DFT-r2SCAN gives KTi3Bi3Te [Fmmm] an intermediate-to-minimum plasma frequency ratio of 8.6.